surface reaction CHCHC_ads → CHC_ads + CH_ads over Ir(211) | r2SCAN+rVV10//rev-vdW-DF2 (remark: the same calculation in rev-vdW-DF2 missed its lab check) | activation energy from the adsorbed reactant 1.37 eV